Computed values

Compound	Space group	Method	Mean interband ε″ (800–2500 nm)
Ta4SiC2	Cmcm	r²SCAN	50